Formula & System & Method & Remark & Result \\
\hline
Ta at the Σ9 (114)[1$\bar{1}$0] symmetric tilt boundary in body-centred cubic Mo & 1.19 solute atoms per nm² & r²SCAN & this method missed its lab check & segregation energy from its most stable site in bulk Mo (negative if bound) (most stable site) -0.40 eV \\
Ru thermal ALD on Ru(0001) with Ru$_3$(CO)$_{12}$ as the precursor and H$_2$O as the co-reactant & doses: 10 Pa for 2 s then 100 Pa for 10 s, with 5 s purges & a mean-field microkinetic model on optB88-vdW//rev-vdW-DF2 (worse than guessing on published processes) & this model missed its lab check; the model has no sink for the precursor's carbon, so any that stays limits growth; unlimited, CVD-like growth from an endless supply of gas, with solid C favoured & net Ru growth per cycle (200 °C) 3200 atoms/nm²; net Ru growth per cycle (300 °C) 250000 atoms/nm²; net Ru growth per cycle (400 °C) 140000 atoms/nm² \\